First-principles data

We ran r2SCAN+rVV10 on SiMe2(NMe2)2 adsorbed on amorphous Al2O3 with 7.2 F per nm² (not dissociated, surface concentration 0.90E14 cm-2) (remark: one small patch, and a learned potential made the glass; the surface is metastable, as it has a lower form) and found that its shortest bond from adsorbate N to surface Al is 2.10 Å, its largest change in Si-N bond length on adsorption is 0.098 Å, its largest change in C-N bond length on adsorption is 0.056 Å and its largest change in Si-C bond length on adsorption is -0.022 Å.